Simulation summary

SiFI2(ads) on CoSi2(111) with Si termination / rev-vdW-DF2 / d_min(Si–Co), adsorbate Si to surface Co 2.23 Å / minimum Si-Si bond length between adsorbate and surface 2.85 Å / d_min(I–Si), adsorbate I to surface Si 3.06 Å / fluorine–silicon bond length in the adsorbate 1.63 Å / longest Si–I bond in the adsorbed species 2.58 Å
SiHCH3 adsorbed on the Co(0001) surface / rev-vdW-DF2 / d_min(Si–Co), adsorbate Si to surface Co 2.20 Å / d_min(H–Co), adsorbate H to surface Co 1.54 Å / carbon–hydrogen bond length in the adsorbate 1.10 Å / carbon–silicon bond length in the adsorbate 1.87 Å / silicon–hydrogen bond length in the adsorbate 1.89 Å